Calculations on ScMnGe [P4/nmm] with BEEF-vdW yield a density of states within about 0.2 eV of the Fermi level of 0.639 states/eV per atom, a spin polarisation near the Fermi level of -13.90 % and a largest spin moment on one atom of 2.173 μB.
With r2SCAN meta-GGA, we obtain for the (110) MnCo2Ga8 surface [Cmmm] (19.2 Å thick film) a density of states within about 0.2 eV of the Fermi level of 0.437 states/eV per atom, a spin polarisation near the Fermi level of -13.75 % and a largest spin moment on one atom of 2.787 μB.
With r2SCAN meta-GGA, we obtain for Sb substituting for Se in Ag2InGaSe2Te2 [C2] (1 in 8) a net spin moment of the cell of 1 μB and a largest spin moment on one atom of 0.243 μB.
With DFT (PBEsol), we obtain for the (100) NpOS surface [P4/nmm] (7.5 Å thick film) a mean distance to the nearest neighbour of 2.348 Å, a distance between the film's outermost nuclei of 5.850 Å and a shortest distance between two atoms of 2.102 Å.
Calculations on WRu2Ni [P4/mmm] with HSE06 hybrid DFT yield a density of states within about 0.4 eV of the Fermi level of 0.387 states/eV per atom.
Calculations on Va_Ba^0 in BaCaCdSb2 [Cmc2_1] (30-atom supercell, elemental reference states) with MACE-MPA-0 (machine-learned potential) yield a defect formation energy of 3.12 eV.
Calculations on Cd_Pd (next to 7 Au, 3 Cu and 2 Pd) in Pd2Au2Cu [C2/m] (dopant: Cd, 8.33%) with BEEF-vdW (remark: doubtful: the average over energy may be far from the value at the Fermi level itself, and can even change the other way) yield a density of states within about 0.4 eV of the Fermi level of 0.416 states/eV per atom.
Calculations on a neutral Nb-on-Mo antisite (site 1 of 3) in NbMo7 [R-3m] (32-atom cell, Nb-rich) with PET-OMAD-S (machine-learned potential) yield a defect formation energy of -0.24 eV.
Calculations on the (110) IrIn2 surface [Fm-3m] (8.9 Å thick film) with optB88-vdW (remark: doubtful) yield a density of states within about 0.2 eV of the Fermi level of 0.473 states/eV per atom.
With rev-vdW-DF2, we obtain for H_i^0 in Zr2Ta2WC5 [C2/m] (30-atom supercell) a density of states within about 0.4 eV of the Fermi level of 0.269 states/eV per atom.
With r2SCAN+D3(BJ), we obtain for Zr2SSe3 [Pmn2_1] a hole mass (harmonic mean over directions) of 0.313 m_e.
With HSE03, we obtain for KCeSiS4 [P2_1] a calculated gap between filled and empty levels of 2.898 eV and a largest spin moment on one atom of 0.982 μB.
With PET-OMat-S (machine-learned potential), we obtain for Ti6CrMn3Ir2 [Amm2] a transverse speed of sound in a polycrystal of 2.969 km/s and an elastic Debye temperature of 410.3 K.
With r2SCAN meta-GGA, we obtain for SrPb3Sb2O [Imm2] (remark: doubtful: the cell and its end members may not have kept one structure) an energy of mixing from Sr4Sb2O and Pb4Sb2O in the I4mm structure of -48.88 meV/atom.
With r2SCAN+D3(BJ)-ATM, we obtain for Va_Zr^0 (site 2 of 5) in Mg3HfZr12 [P4/mmm] (32-atom supercell, elemental reference states) a defect formation energy of 2.62 eV.
Calculations on BeZn4S5 [I-4m2] with r2SCAN meta-GGA yield a hole mass (harmonic mean over directions) of 0.445 m_e.
Calculations on CuAgGe2P2S2 [Pm] with HSE06 hybrid DFT (remark: doubtful) yield a calculated band gap of 0.38 eV.
With mBEEF, we obtain for In_Sn in SnGe2N4 [I-42d] (substitution level 1/4) a calculated widest gap near the Fermi level of 1.208 eV and a calculated gap between filled and empty levels of 0.000 eV.
With r2SCAN+D3(BJ)-ATM, we obtain for ScTi3 [Pmmn] a density of states within about 0.4 eV of the Fermi level of 1.110 states/eV per atom.
Calculations on Va_Sc^0 (site 2 of 2) in Sc3S4 [I4/mmm] (35-atom simulation cell, Sc-rich chemical potentials) with WC (remark: doubtful: it includes the strain energy of another functional's geometry) yield a defect formation energy of 3.69 eV.
With HSEsol, we obtain for Na3AgAu2C6 [C2/m] a volume of 18.1 Å³/atom.
With r2SCAN meta-GGA, we obtain for FePtCu [Imm2] a calculated band gap of 0.00 eV.
Calculations on the (001) surface of InBr2 [Pnna] (10.3 Å film) with HISS yield an ionization energy of 7.45 eV.
Calculations on Va_Ag^0 in AgFeI4 [I-4] (30-atom supercell) with revM06 (remark: not the ground state; doubtful) yield a calculated widest gap near the Fermi level of 2.185 eV.